According to HSE06 on r2SCAN geometries, a Zn atom (neighbours O at 1.96, 2.00 and 2.00 Å; H at 1.69 and 2.07 Å; nearest metal Ga at 2.94 Å; 1.69 Å from the defect) at an O vacancy holding two H (charge 0; as two H on metals; the missing O was bonded to 1 In, 1 Ga and 2 Zn; nearest metals Zn at 1.7 Å, Ga at 1.9 Å, Zn at 2.3 Å, In at 2.4 Å and Zn at 3.5 Å) in amorphous 1:3:2 indium-gallium-zinc oxide (remark: such values missed their lab check; a learned potential made the glass) has a ⁶⁷Zn quadrupole coupling C_Q (eQV_zz/h) of -9.6 MHz and a η$_{Q}$ of 0.67.

At the r2SCAN-D4//ωB97X-D3(BJ) level, dissociative electron attachment to gas-phase LaCl$_{3}$(NH$_{3}$) yielding LaCl$_{2}$(NH$_{3}$)⁻ + Cl (remark: not checked against measurements) shows a thermochemical reaction threshold ΔE(0 K) of 4.73 eV.

According to r2SCAN+rVV10, the reaction O-[C3H9Si]* + AlMe2(OiPr) → O-AlMe(OiPr)* + [C3H9Si]Me (AlMe2(OiPr) = isopropoxodimethylaluminium) at a full inhibitor layer of (dimethylamino)trimethylsilane (bound by SiMe3(NMe2) + H* → SiC3H9* + C2H7N; 2.8 per nm²), less one molecule per cell, on a-SiO$_{2}$ with an OH site density of 4.1 sites/nm² (lateral cell area: 1.45 nm²) (remark: not checked against measurements; one patch of a glass that a learned potential made; the slab has a lower form) has an apparent barrier (transition state vs. separated reactants) of 0.51 eV, a transition-state energy relative to the adsorbed state of 1.62 eV, an adsorbed-product state energy with respect to the isolated reactants of -1.38 eV and a reaction energy to the fully separated products, referenced to the separated reactants of -1.34 eV.

According to LAK on r2SCAN geometries, an O atom (neighbours In at 2.08 Å (which has 5 O), In at 2.11 Å (4 O), In at 2.15 Å (5 O); 2.4 Å from the defect) at an O vacancy (charge 0; the missing O was bonded to 4 In; nearest metals In at 1.7 Å, In at 2.1 Å, In at 2.2 Å, In at 2.4 Å and Ga at 3.4 Å) in amorphous 3:1:2 indium-gallium-zinc oxide (remark: such values missed their lab check; a learned potential made the glass; includes a lasting rearrangement of the glass) has a ¹⁷O QCC (C_Q) of 3.96 MHz and a η$_{Q}$ of 0.10.

According to transition-state theory on rev-vdW-DF2//r2SCAN+rVV10, the ligand transfer F* + Al(CH3)3 → CH3* + AlF(CH3)2, which hands CH3 to a top Hf atom (originally bonded to 6 F) on HfF$_{4}$ (100) (lateral cell area of 1.52 nm²) (remark: r2SCAN+rVV10 missed its lab check on barriers; a higher saddle may lie on the way; the products lie above the transition state) has a log10 of the rate constant (s⁻¹) from the adsorbed state at 150 °C of 11.0, a log10 of the rate constant (s⁻¹) from the adsorbed state at 250 °C of 11.4 and a log10 of the rate constant (s⁻¹) from the adsorbed state at 350 °C of 11.6.

According to scalar-relativistic CCSD(T), a free pair of neutral iron and lanthanum atoms (lowest-energy electronic solution found, head-on encounter, energy as E$_{CM}$) (remark: not checked against measurements; less sure, as one determinant describes the pair poorly) has a minimum interatomic separation R$_{min}$ in a collision at 1 eV of 1.717 angstrom, a minimum interatomic separation R$_{min}$ in a collision at 3 eV of 1.612 angstrom and a minimum interatomic separation R$_{min}$ in a collision at 10 eV of 1.467 angstrom.

At the scalar-relativistic r2SCAN level, a free pair of neutral zinc and bismuth atoms (most stable electronic state found) shows an ε$_{HOMO}$(R = 0.8 Å) of -2.06 eV, an ε$_{HOMO}$(R = 0.9 Å) of -5.49 eV, an ε$_{HOMO}$(R = 1 Å) of -6.66 eV, an ε$_{HOMO}$(R = 1.1 Å) of -6.26 eV, an ε$_{HOMO}$(R = 1.2 Å) of -6.10 eV and an ε$_{HOMO}$(R = 1.3 Å) of -5.78 eV.

At the ωB97M-V//ωB97X-D3(BJ) level, the gas-phase dissociation CF3CH2CHF2⁻ (rearranged) → CF3CH2CHF⁻ + F (parent molecule: 1,1,1,3,3-pentafluoropropane) (remark: not checked against measurements; the ion is at best metastable) shows a ΔE$_{diss}$(0 K) of 3.88 eV.

At the DLPNO-CCSD(T)/CBS//B3LYP-D4 plus ωB97M-V/SMD solvation level, the aqueous cleavage of the Si-O bond of SiF2-O in the ring SiF2O(SiH2O)2 (a cluster model of strained SiO2) by F⁻ (3 extra explicit H2O, [etchant] = 1 M, associative pathway) (remark: this method missed its lab check) shows a Gibbs energy change ΔG for forming the prereaction complex from the separated reactants at 25 °C of 17.8 kJ/mol, a relative free energy ΔG of the adduct IM1 at 25 °C (separated reactants taken as zero) of 1.3 kJ/mol, a ΔG(separated reactants → transition state 2) for forming the Si–O bond at 25 °C of 13.6 kJ/mol, a ΔG of the second intermediate vs. separated reactants (adduct, 25 °C) of 2.7 kJ/mol, a free-energy change from the separated reactants to the third transition state at 25 °C (breaking of the Si-O bond and transfer of 3 H) of 48.7 kJ/mol and a ΔG$_{PC}$ relative to isolated reactants (T = 25 °C) of -20.5 kJ/mol.

At the r2SCAN-D4//ωB97X-D3(BJ) level, dissociative electron ionisation of an isolated AlH(CF$_{3}$) molecule giving neutral Al(CF$_{3}$), H⁺ and 2 outgoing electrons (remark: not checked against measurements) shows a thermochemical reaction threshold ΔE(0 K) of 15.73 eV.

At the r2SCAN level, an O atom (bonded to 3 In and 1 Zn; 3.02 Å from the defect) at an O vacancy holding one H (charge +1; as H on metal; the missing O was bonded to 3 In and 1 Ga; nearest metals In at 2.2 Å, In at 2.3 Å, Zn at 2.8 Å, In at 2.8 Å and Ga at 3.3 Å) in amorphous In-Ga-Zn oxide (In:Ga:Zn = 4:1:1) (remark: not checked against measurements; a learned potential made the glass; without the cell's charged background, about 0.2 eV higher per unit of positive charge; with the core hole its sign may differ) shows an initial-state contribution to the O 1s binding energy shift from the average over O atoms in the defect-free film of 0.08 eV and an initial-state O 1s core-level binding energy shift relative to the same atom in the defect-free structure of 0.12 eV.

At the PBE0-D3(BJ)/SMD//B3LYP-D4 with no outer waters level, the aqueous conversion of [Hf(C3H2O4)2(H2O)3] (distorted pentagonal bipyramidal, singlet, ligand bound by 4 carboxyl O) to [Hf(C3H2O4)(C3H3O4)(OH)(H2O)3] (pentagonal bipyramidal, singlet, ligand bound by 3 carboxyl O, protonated at carboxyl O) (balanced by liquid water; ligand, in any protonation state: malonate) (remark: not checked against measurements) shows a standard Gibbs free energy change at 25 °C of 9.9 kJ/mol.

According to scalar-relativistic ωB97M-V, a free pair of neutral silicon and silver atoms (spin treatment: unrestricted, state: lowest found) (remark: unlike r2SCAN's) has a net number of unpaired spins at a separation of 1.4 Å of 1 and a net number of unpaired spins at a separation of 1.5 Å of 1.

According to binary-encounter-Bethe (BEB) theory on Hartree-Fock orbitals with an ωB97M-V threshold, gaseous Si2Br6 (name: hexabromodisilane) (remark: not checked against measurements) has a Maxwellian electron-impact ionization rate coefficient at T$_{e}$ = 2 eV of 6.1e-16 m³/s, a Maxwellian electron-impact ionization rate coefficient at T$_{e}$ = 3 eV of 5.7e-15 m³/s, a Maxwellian electron-impact ionization rate coefficient at T$_{e}$ = 5 eV of 4e-14 m³/s and a Maxwellian electron-impact ionization rate coefficient at T$_{e}$ = 10 eV of 2.1e-13 m³/s.

According to ωB97M-V//r2SCAN+rVV10, the reaction Al* + H(Me2amd)(g) → Al(Me2amd)* + H* (on O) (Me2amd = N,N'-dimethylacetamidinate) at a top Al atom (originally bonded to 3 O) on clean α-Al$_{2}$O$_{3}$(0001) surface (lateral cell area of 1.37 nm²) (remark: not checked against measurements; a state may be metastable) has a reaction energy of the ligand's uptake of -2.44 eV.

At the r2SCAN with spin–orbit coupling level, CaPtP (Pmc2$_{1}$, No. 26) (r²SCAN meta-GGA geometry, axes labelled b, c, a from longest to shortest) (remark: its Fermi surface is small, so slight doping could change this greatly; it has a gap, or nearly one, in some functional, so may be no metal) shows a Fermi velocity averaged over the Fermi surface of 2.52 ×10⁵ m/s.

At the r2SCAN+rVV10//rev-vdW-DF2 level, Ir(C2H4)2Cp adsorbed on Ir(111) (remark: the same calculation in rev-vdW-DF2 missed its lab check on binding energies) shows a G$_{ads}$ (harmonic), 10 Pa, 200 °C of 0.03 eV, a G$_{ads}$ (harmonic), 10 Pa, 300 °C of 0.33 eV and a G$_{ads}$ (harmonic), 10 Pa, 400 °C of 0.62 eV.

At the r2SCAN with semicore states level, a Zn atom (bonded to 4 O at 1.88 to 2.01 Å) in amorphous 1:1:4 indium-gallium-zinc oxide (pristine, quenched model 2) (remark: such values missed their lab check; a learned potential made the glass) shows a ⁶⁷Zn quadrupole coupling C_Q (eQV_zz/h) of 15.9 MHz.

At the PBE0-D3(BJ) level, gaseous ZnCl(hfac) (hfac: hexafluoroacetylacetonato) shows a r(Zn-Cl) between the central atom and the ligand of 2.086 angstrom, a r(Zn-O) between the central atom and the ligand of 1.933 angstrom, an IAO partial charge of the central Zn atom of 1.45 e and a Bader partial charge on the Zn centre of 1.27 e.

According to HSE06, CaPtCd (Pnma) (r2SCAN structure, axes b < a < c) has a specific Sharvin conductance, (111) plane of 0.458 ×10¹⁵ S/m².

According to B2GP-PLYP-D3(BJ)//ωB97X-D3(BJ), Re(NH$_{2}$)(g) + e⁻ → Re(g) + NH$_{2}$⁻(g) (remark: not checked against measurements) has a thermochemical reaction threshold ΔE(0 K) of 2.01 eV.

According to transition-state theory on ωB97M-V//r2SCAN+rVV10, the reaction N-H* + SiH2(NEt2)2 → N-SiH2(NEt2)* + HNEt2 (SiH2(NEt2)2 = bis(diethylamino)silane) on amorphous Si$_{3}$N$_{4}$ with surface densities of 4.3 NH$_{2}$ and 4.3 NH per nm² (2.33 nm² surface unit cell, gas-phase pressure of 10 Pa) (remark: r2SCAN+rVV10 missed its lab check on sticking probabilities; its edge-sharing tetrahedra may be unusually reactive; one patch of a glass that a learned potential made; the slab has a lower form) has an Arrhenius activation energy for reaction from the adsorbed state (250 °C) of 1.46 eV, a log10[k(250 °C)/s⁻¹] for the adsorbed precursor state reacting of -2.6, a log10 of the reverse rate constant in s⁻¹ at 250 °C of -3.7 and a log10 of the reactive uptake coefficient at 250 °C of -12.7.

According to r2SCAN, W on Si's site in ZrSi2 (Cmcm) (the 4c Si site whose nearest neighbor is Si at 2.60 Å) has a relaxation volume V$_{rel}$ calculated with a supercell of 216 lattice sites of 5.8 Å3, a d$_{min}$(defect–Si) of 2.59 angstrom, an off-centre displacement of the W defect atom from its site of 0.29 angstrom and a net atomic charge of the W defect atom from Bader analysis of -0.13 e.

At the HISS level, oxygen vacancy in amorphous In–Ga–O (In:Ga = 2:1) (N = 180 atoms, sample 8, E$_{F}$ − E$_{CBM}$ = 0, with respect to ½O$_{2}$) (remark: a learned potential made the glass; not checked against measurements) shows an E$_{f}$ at the most stable site (q = +2) of 1.66 eV and an E$_{f}$ at the most stable site (q = 0) of 2.61 eV.